Simulation summary

compound  space group  case  theory  off-site displacement of O relative to the nearest Ni site of the defect-free lattice [Å]
Ni2Al3  P-3m1  interstitial oxygen, forcing a single Ni atom off its regular site  r2SCAN meta-GGA  1.36